Simulation summary

Q: What does RPBE give for ordered Si0.5Ge0.5 in P3m1, No. 156?
A: The elastic constant C33 is 164.5 GPa and the elastic constant C44 is 47.42 GPa.

Task: estimate the PBEsol result for HfGe2Si3N8 in Pm, No. 6 (under biaxial strain of +1.6% in the (100) plane).
Answer: lattice constant a 7.803 Å, lattice constant b 3.094 Å, lattice constant c 7.960 Å, density 5.055 g/cm³, mean distance to the nearest neighbour 1.788 Å and shortest distance from Hf to its first shell of neighbours 1.961 Å

Q: What does r2SCAN give for MnO2 in P4_2nm, No. 102 (under biaxial strain of +3% in the (001) plane)?
A: The lattice constant a is 4.523 Å, the lattice constant c is 2.807 Å, the density is 5.027 g/cm³, the mean distance to the nearest neighbour is 1.871 Å, the shortest distance from O to its first shell of neighbours is 1.871 Å and the longest distance from O to its first shell of neighbours is 1.949 Å.
Experiment gives unstrained MnO2 (pyrolusite (beta, rutile type), P42/mnm) a density of 5 g/cm³ (approximate value).

Task: estimate the WC result for TaV2MoO6 in R3 (+1% uniaxial strain along [0001]).
Answer: calculated band gap 0.00 eV

Q: What does PBEsol give for GaAl7N8 in Cm?
A: The hole mass (harmonic mean over directions) is 0.725 m_e.

Q: What does PBE give for Hf3N2 in R3m?
A: The lattice constant a is 3.189 Å, the lattice constant c is 23.82 Å, the density is 13.38 g/cm³, the mean distance to the nearest neighbour is 2.253 Å, the shortest distance from N to its first shell of neighbours is 2.237 Å and the longest distance from N to its first shell of neighbours is 2.315 Å.

Task: estimate the r2SCAN result for zinc-blende AlAs in F-43m (-4.5% biaxial strain in the (110) plane, other dimensions held).
Answer: energy relative to the unstrained cell 59.23 meV/atom and mean in-plane stress, positive in tension -9.994 GPa

Q: What does LDA give for Co2PdPtCu4 in P4mm, No. 99 (remark: doubtful: it includes the strain energy of another functional's geometry)?
A: The formation energy is 0.09 eV per atom.